Within r2SCAN+rVV10, Hf₀.₇₅Zr₀.₂₅O₂ (polar orthorhombic Pca2₁) doped with Ca on 3.12% of the cation sublattice and charge-balanced by vacancies on 1.56% of O sites (fully relaxed, one Hf₂₃Zr₈CaO₆₃ SQS, lowest unconstrained polarization switching pathway found for 32 f.u.) is found to have an average volume per cation in the transition-state structure of 33.43 Å³ and a computed band gap Eg (at the transition state) of 4.4 eV.

The V_N–V_Al center in wurtzite aluminum nitride (space group P6₃mc) (μ_tot(q = +3) = 1 μB, μ_tot(q = +2) = 0 μB, q = +2 in a metastable atomic configuration) was studied in HSE06 (remark: the spin is unsure; may be a broken-symmetry spin state), where its trap level Et − Ev (+3/+2) equals 0.46 eV and its trap depth Ec − Et (+3/+2) equals 5.14 eV.

Within r2SCAN with a full core hole, an O atom (neighbours Ga at 1.83 Å (which has 4 O), Ga at 1.85 Å (5 O), Zn at 1.97 Å (4 O), Ga at 2.31 Å (4 O); 3.03 Å from the defect) at an O vacancy (charge 0; the missing O was bonded to 1 In and 2 Ga; nearest metals Ga at 1.5 Å, Ga at 1.6 Å, In at 2.3 Å, Zn at 2.9 Å and Zn at 2.9 Å) in amorphous InGaZnO_x (In/Ga/Zn molar ratio 1/2/1) (1 eV smearing, energy calibration from the experimental ZnO peak position) (remark: such values missed their lab check; a learned potential made the glass) is found to have a photon energy at which the O K-edge absorption cross section first reaches 0.25 Mb of 533.04 eV, an O K-edge absorption centroid position in the 528–548 eV window of 539.26 eV, an O K-edge XANES peak energy (peak 1 of 2) of 536.4 eV and an O K-edge XAS peak position (peak 2 of 2) of 544.0 eV.

A Mo atom (bonded to 6 C, and to 2 Ta of the surface) of intact adsorbed Mo(CO)6 on bare Ta(110) (coverage 0.81 per nm²) was studied in RPBE ΔSCF on r2SCAN+rVV10 geometries (remark: not checked against measurements; less sure for a transition metal in a compound), where its Mo 3d5/2 core-level shift vs. Mo bonded to 6 C in gaseous molybdenum hexacarbonyl (adsorbate-free surface work function added) equals -1.96 eV.

Within CCSD(T)//ωB97X-D3(BJ), the gas-phase dissociative ionization e⁻ + Mo(NtBu)F → Mo(NtBu)⁺ + F + 2 e⁻ (remark: not checked against measurements; some of this molecule's thresholds have a large triples correction) is found to have a thermochemical threshold Eth(0 K) of 12.20 eV.

The Hᵢ–S_O center in low quartz (silicon dioxide) (μ_tot(q = 0) = 1 μB, μ_tot(q = -1) = 0 μB, q = 0 in a metastable atomic configuration) was studied in r²SCAN (remark: one charge is never the lowest (negative U); from an extrapolated curve; such barriers missed their lab check, and real ones can be far lower), where its Eb,p (classical, CC diagram, q = -1 before capture) equals 1.28 eV.

An In atom (bonded to 6 O; 3.37 Å from the defect) at an O vacancy with one H 2.0 Å away (charge -1; as H on metal; the missing O was bonded to 3 In and 1 Ga; the metals nearest to the vacant site are Ga at 1.8 Å, In at 1.8 Å, In at 2.2 Å, In at 2.4 Å and Ga at 3.8 Å) in amorphous InGaZnO_x (In/Ga/Zn molar ratio 3/2/1) was studied in LAK on r2SCAN geometries (remark: such values missed their lab check, which had only other elements; a learned potential made the glass; it may ionize in a larger cell; metals trap two of the electrons, and in HSE06 such forms are almost never as stable as charge +1; the sign means little, as η is near 1), where its ¹¹⁵In C_Q equals -134 MHz.

wurtzite-structure AlN with 6.25% cation-site occupancy by silicon and 2.08% charge-compensating metal-site vacancies ((0001) film, -1% biaxial strain, Al₄₄Si₃N₄₈ SQS cell, homogeneous polarization switching via the h-BN-like structure) was studied in r2SCAN+rVV10, where its average volume per cation in the transition-state structure equals 18.26 Å³, its c/a at the transition state equals 1.466 and its computed band gap Eg (at the transition state) equals 4.0 eV.

Within HSE06, a Ge dangling bond (backed by three Ge) with added F near the interface of GeO2 on Ge(001) (model 2) (0.0 Å on the germanium side of interface no. 2) (remark: one site in one model; shallow levels aren't counted; a lower structure may be missing) is found to have a charge state stable for all Fermi levels in the Ge band gap of 0.00 e.

interstitial Pt in a-SiCN:H with 39 at.% H (for q = +2, averaged over cells with only the lowest-energy site of each counted) was studied in r²SCAN (remark: the glass is a bond-switching model), where its electrons lost by Pt according to Bader charge analysis equals -0.20 e and its spin moment of the whole cell (N↑ − N↓) equals 0.0 μB.

Mg-Si co-doped h-BN-like Al₀.₆₇Sc₀.₃₃N (4.17% Mg, 4.17% Si of cation sites), constrained to be planar (zero stress, one Al₂₈Sc₁₆Si₂Mg₂N₄₈ special quasirandom structure (SQS)) was studied in r2SCAN+rVV10, where its V per cation equals 21.84 Å³ and its c-to-a ratio equals 1.241.

The Sn_Hf–N_O center in monoclinic hafnia (space group P2₁/c) (charge 0, spin 1/2, on the O site with 3 Hf at a mean 2.08 Å, about C1 symmetry, nucleus: N with 1 Sn at 2.06 Å and 2 Hf at 2.16 to 2.19 Å, part of the defect and with the most spin) was studied in HSE06 (remark: this charge is never the stable one), where its nitrogen-14 hyperfine interaction tensor eigenvalue closest to zero equals -15.8 MHz, its ¹⁴N HFC principal value Aii (second largest in magnitude) equals -16.7 MHz, its principal ¹⁴N hyperfine coupling constant of largest magnitude equals 99.2 MHz and its core-polarization correction to the ¹⁴N Fermi-contact hyperfine coupling equals -39.1 MHz.